DFT (r2SCAN) predicts that hexagonal Sc3Co3Ge2As (P-62m, no. 189) has an incompressibility of 124 GPa.